DFT results

monoclinic HfO2 (P2_1/c), Lu replacing Hf next to Sn replacing Hf, charge +1, spin 1, about C1 symmetry, nucleus: Hf with 7 O at 2.01 to 2.34 Å, 3.77 Å from the atom with the most spin by DD-PBE0 on HSE06 geometries (remark: the isotropic part lacks core polarization) => A_iso(¹⁷⁷Hf) -12.5 MHz, ¹⁷⁷Hf anisotropic hyperfine parameter b (A∥ = a + 2b) 0.55 MHz